Task: estimate the PBEsol result for YNbO4 in P-4m2.
Answer: formation energy from the elements -3.08 eV/atom

Task: estimate the PBEsol result for V$_3$Na$_2$Cl$_8$ in R-3m (remark: not the ground state).
Answer: formation energy from the elements -1.63 eV/atom

Q: What does SevenNet-0+D3(BJ) (machine-learned potential) give for Hf$_3$S$_4$Se$_2$ in P-3m1?
A: The formation energy from the elements is -1.59 eV/atom.

Task: estimate the rSCAN result for SnSi$_3$C$_2$Ge$_2$ in P3m1 (remark: doubtful: it includes the strain energy of another functional's geometry).
Answer: formation energy from the elements 0.43 eV/atom

Q: What does r2SCAN give for Ni$_8$PtFe$_2$Mn in Pmm2 (remark: doubtful: it includes the strain energy of another functional's geometry)?
A: The formation energy from the elements is -0.20 eV/atom.

Task: estimate the PBEsol result for GeSb$_2$Se$_2$Te$_2$ in Imm2.
Answer: formation energy from the elements -0.09 eV/atom

Task: estimate the PBEsol result for GaY$_3$N$_4$ in R-3m (remark: doubtful: it includes the strain energy of another functional's geometry).
Answer: formation energy from the elements -1.40 eV/atom

Task: estimate the RPBE result for Cr2WMoN4 in Cm (remark: doubtful: it includes the strain energy of another functional's geometry).
Answer: formation energy from the elements -0.39 eV/atom